GaAl4Sb5 (space group Cm)
functional: AM05
E<sub>form</sub>: -0.09 eV per atom

tetragonal Nb1 Ta2 W3 (space group P4/mmm)
functional: hybrid DFT (HSE06)
remark: doubtful: it includes the strain energy of another functional's geometry
E<sub>form</sub>: -0.07 eV per atom